The (100) surface of K2TlPO4 (space group Imm2) (8.5 Å film) was studied in HSE06 hybrid DFT, where its calculated electronic band gap equals 3.37 eV.

Within HISS, the (11-20) surface of strontium copper selenide SrCu2Se2 (space group P-3m1, no. 164) (4.1 Å slab) is found to have a calculated electronic band gap of 2.47 eV.